TM run on BaB₂SiO₆ [R3̄, no. 148] finished: V/N = 11.0 A^3/atom